r²SCAN+rVV10 gives an N atom (bonded to 3 F, and to Ti of the surface) of intact adsorbed NF3 on clean TiN(100) (adsorbed at a surface density of 0.86 × 10¹⁴ per cm²) (remark: at best metastable, as a reacted form is lower) a minimum N–F bond length of 1.38 Å, a max. N-F bond distance of 1.39 Å, a N–Ti(surf) bond length of 2.39 Å and a z coordinate relative to the highest non-hydrogen atom of the slab without adsorbate of 2.3 Å.